{"formula": "wurtzite AlN", "sg": "P63mc", "case": "vacancy of Al, charge -1, spin 1, about Cs symmetry, nucleus: Al with 4 N at 1.87 to 1.93 Å, 1.87 Å from the atom with the most spin, mean of 2 alike", "xc": "DD-PBE0 on HSE06 geometries", "remark": "the isotropic part lacks core polarization", "isotropic ²⁷Al HFCC [MHz]": -13.7, "axial part b of the aluminum-27 hyperfine interaction (A∥ = A_iso + 2b) [MHz]": 0.47}